Calculated properties

gaseous P(SH), name: (sulfanyl)phosphorus
functional: binary-encounter-Bethe (BEB) theory on Hartree-Fock orbitals with an ωB97M-V threshold
remark: not checked against measurements; a ground state's spin is unsure
total electron-impact ionization cross section Q_ion(70 eV): 7.65 Å²
total electron-impact ionization cross section Q_ion(100 eV): 7.07 Å²
total electron-impact ionization cross section Q_ion(200 eV): 5.19 Å²
total electron-impact ionization cross section Q_ion(500 eV): 2.87 Å²
total electron-impact ionization cross section Q_ion(1000 eV): 1.69 Å²

the gas-phase reaction Si(OH)4 → Si(OH)3 + OH
functional: CCSD(T)//PBE0-D3(BJ)
remark: not checked against measurements
reaction enthalpy for bond cleavage at 298 K: 576.9 kJ/mol

low-density a-InGaZnO₄ (ρ = 5.53 g/cm³), O atom (of a hydroxyl; neighbours In at 2.19 Å (which has 6 O), In at 2.20 Å (6 O), Zn at 2.27 Å (4 O); H at 0.981 Å; 0.98 Å from the defect) at interstitial H (charge +1; as a hydroxyl; nearest metals In at 2.6 Å, In at 2.6 Å, Zn at 2.8 Å, Ga at 3.0 Å and Ga at 3.0 Å)
functional: LAK on r²SCAN geometries
remark: such values missed their lab check; a learned potential made the glass
¹⁷O quadrupolar coupling constant C_Q: -5.87 MHz
quadrupolar asymmetry parameter η_Q: 0.42

Pt (111), bare, tetrakis(dimethylamido)hafnium adsorbed on a full inhibitor layer of trimethoxy(propyl)silane (bound by Si(nPr)(OMe)3 → SiC6H15O3* + ½ H2; 1.8 per nm²), less one molecule per cell,, 1.67 nm² supercell, gas pressure 10 Pa
functional: transition-state theory on r²SCAN+rVV10
remark: not checked against measurements; with estimated vibrations
log10 of the equilibrium fractional coverage of the molecular (non-dissociated) precursor state at 250 °C, ignoring its reactions: 0.0

porous organosilicate glass (SiCOH) with two methyl groups to three Si (modelled as Si27C18O45H54), one NH3 molecule
functional: rev-vdW-DF2 on r²SCAN+rVV10 geometries
remark: not checked against measurements; the glass is a bond-switching model
solution energy at the most stable site (relative to the free gas, negative if bound, median of 5 cells): -0.36 eV

Mo (110), bare, reaction [C6H5O]* + MoCl5 → Cl* + [C6H5O]MoCl4* at a full inhibitor layer of phenol (bound by phenol → C6H5O* + ½ H2; 2.6 per nm²), 1.54 nm² supercell, gas pressure 10 Pa
functional: transition-state theory on rev-vdW-DF2//r²SCAN+rVV10
remark: not checked against measurements; each molecule is taken to wait as the bound ion; the adsorbed precursor is ionized, so this holds only at about one per cell; with estimated vibrations
base-10 logarithm of the unimolecular rate constant from the adsorbed state in s⁻¹ at 400 °C: 5.1

orthorhombic HfZrO₄ (Cmmm, no. 65), germanium incorporated on the zirconium sublattice (Ge_{Zr})
functional: r²SCAN with HSE06 band edges
most positive stable charge: 1 e
lowest thermodynamically stable charge state: -2 e

gas-phase ligand exchange between SiH₂Cl₂ and Al(CH₃)₃ to form SiHCl₂CH₃ and AlH(CH₃)₂
functional: transition-state theory with Eckart tunneling on ωB97M-V//ωB97X-D3(BJ)
remark: not checked against measurements
log₁₀ of the second-order rate constant (cm³ molecule⁻¹ s⁻¹) in the infinite-pressure limit at 100 °C: -24.9
log₁₀ of the second-order rate constant (cm³ molecule⁻¹ s⁻¹) in the infinite-pressure limit at 200 °C: -22.9
log₁₀ of the second-order rate constant (cm³ molecule⁻¹ s⁻¹) in the infinite-pressure limit at 300 °C: -21.5
log₁₀ of the second-order rate constant (cm³ molecule⁻¹ s⁻¹) in the infinite-pressure limit at 400 °C: -20.5

MeNH2 adsorbed on bare monoclinic ZrO2(-111), non-dissociative adsorption, θ = 0.75 nm⁻²
functional: r²SCAN+rVV10
length of the shortest adsorbate-to-surface N-Zr bond: 2.38 angstrom
shortest N-H···O hydrogen bond length, from adsorbate H to acceptor O: 1.98 angstrom
largest Δd(N-H) on adsorption: 0.020 angstrom
largest Δd(C-N) on adsorption: 0.011 angstrom
largest Δd(C-H) on adsorption: -0.006 angstrom

aqueous cleavage of the Si-O bond of Si(OH)-O at a bridgehead of the cage Si(OSiH2O)3SiH (a cluster model of SiO2) by acid hydrolysis with H3O⁺, 3 additional explicit waters, etchant concentration 1 mol/L, associative mechanism, alternative to the lowest-energy path located
functional: ωB97M-V/SMD//B3LYP-D4
remark: this method missed its lab check; probably too high, as the hydronium must stay beside the bond
maximum Gibbs energy rise from the reactants or any minimum to a later transition state at 25 °C: 94.1 kJ/mol

the gas-phase dissociation PH(tBu) → PH + tBu
functional: CCSD(T)//ωB97X-D3(BJ)
remark: not checked against measurements
0 K bond dissociation energy: 2.60 eV

one ruthenium atom on free-standing monolayer 1H-MoS₂ with a vacancy of one molybdenum and all its six sulfur neighbours, as adsorbed
functional: r²SCAN+rVV10
net atomic charge of Ru from Bader analysis: -0.28 e
m_Hirshfeld(Ru): 2.02 μ_B
total spin moment M_tot: 2 μ_B
shortest Ru-Mo distance: 2.84 angstrom

bare Cu(111), reaction Hf(NO3)4 → HfN4O12* (with its ring open), 0.88 nm² cell
functional: optB88-vdW//r²SCAN+rVV10
remark: not checked against measurements
energy of the adsorbed products relative to the separated reactants, with surface annealing: -3.04 eV

gaseous ZnBr2, name: zinc dibromide
functional: PBE0-D3(BJ)//ωB97X-D3(BJ)
remark: not checked against measurements
adiabatic IE: 10.53 eV
EA (vertical): 0.45 eV
adiabatic electron affinity E_ea: 1.25 eV
vertical photodetachment energy of the anion: 2.40 eV

bilayer of a-Al₂O₃ on top of a-SiO₂, O atom (bonded to 1 Si at 1.66 Å and 2 Al at 1.90 to 1.92 Å; 2.4 Å from the defect's centre; 0.2 Å into the amorphous SiO2 from the interface) at an O vacancy (charge 0; 1.2 Å into the amorphous Al2O3 from the interface) in a stack
functional: hybrid DFT (HSE06)
remark: one small model of the interface
ground-state intrinsic atomic orbital (IAO) charge on the oxygen atom: -0.89 e

W (Im-3m), randomly placed Al atoms on W sites, 6.0 per 100 lattice sites, atoms at rest, averaged over directions
functional: LDA + Kubo-Greenwood on PBEsol geometries
remark: not checked against measurements; spin-orbit coupling, which is left out, would probably raise it
residual electrical resistivity: 51.9 μΩ-cm
concentration-normalised residual resistivity of the defects: 8.7 μΩ cm per % of sites

uncovered monoclinic HfO₂ (001), etch step CH3Cl(g) → CH3 (on 1 O) + Cl (on 2 Hf) (CH3Cl breaking its C-Cl bond), A = 1.06 nm² per surface cell
functional: r²SCAN+rVV10
remark: not checked against measurements; the surface is metastable, as it has a lower form
forward activation barrier starting from the adsorbed reactant: 1.72 eV
TS energy relative to separated reactants: 0.79 eV
reverse activation energy: 2.89 eV

incorporated water (one molecule, as H2O or two hydroxyls) in amorphous In-Ga-Zn-O with [In]:[Ga]:[Zn] = 5:1:6, at a site beside a void where it rests at charge 0 as two hydroxyls, with O bonded to Zn at 2.09 Å, In at 2.27 Å, In at 2.30 Å, and O bonded to Zn at 1.96 Å, Zn at 2.05 Å, Zn at 2.23 Å, Fermi level at the conduction band minimum, against water vapour
functional: HSE06 (relaxed in HSE06)
remark: a learned potential made the glass; not checked against measurements, and a related check on crystals missed; without dispersion; one site in one model; includes a lasting rearrangement of the glass
E^f (q = 0): -0.45 eV

added Al atom in a-SiN:H (H content 20 at.%), E_F − E_VBM = E_g/2
functional: PBEsol on r²SCAN geometries
remark: not checked against measurements; the glass is a bond-switching model; the guest binds to a flaw of the glass in some cells
stable charge state q: 1 e

MoF₆ adsorbed on a bare anatase TiO₂(101) slab, coverage 0.86 per nm², reacted: split into MoF5 (on O and Ti) and F (on Ti), 1 Mo-F bond opened
functional: ωB97M-V//r²SCAN+rVV10
remark: not checked against measurements; other products may be lower
adsorption energy of the reacted state relative to the gas-phase molecule (negative if exothermic): -2.23 eV

one Rh atom on free-standing graphene with a single C vacancy, at 4% biaxial tension
functional: rev-vdW-DF2 on r²SCAN+rVV10 geometries
remark: not checked against measurements; leaving the opening costs more
penetration barrier through the sheet from the landing site: 1.99 eV

V_N near the Si₄O₅N₂/Si(001) interface, 0.4 Å into the a-Si₄O₅N₂ layer from interface 1, bonded to 3 Si, E_F at E_V(Si), reference: N₂ molecules
functional: hybrid DFT (HSE06)
remark: one site in one model; the defect moves or rebonds away from this site; not checked against measurements
defect formation energy E_f for q = +1: 2.87 eV

aqueous cleavage of the Si-N bond of Si(NH2)2(OH)-NHSiH3 (a cluster model of silicon nitride) by water (helped by NH4⁺), extra explicit waters: 3, etchant: 1 M, mechanism: associative
functional: ωB97M-V/C-PCM//B3LYP-D4
remark: this method missed its lab check; the change with temperature is unreliable; ωB97M-V's Si-N barriers are far below those from measured etch rates
log10 of the Eyring rate constant per bond (s⁻¹) at 80 °C and 1 M etchant: 4.2

wurtzite GaN with 8.33% Ca and 8.33% Hf on the cation sublattice, σ = 0, single SQS configuration, Ga₄₀Ca₄Hf₄N₄₈
functional: r²SCAN+rVV10
average volume per cation: 24.07 Å^3
c-to-a ratio: 1.601
internal parameter u averaged over the cell: 0.3818